Computed values

## Ge<sub>4</sub>Si (I4<sub>1</sub>/amd, no. 141), (101) surface, H-terminated 11.8 Å slab
DFT-r2SCAN results
γ (relative to bulk and molecular H<sub>2</sub>): 0.298 J m⁻²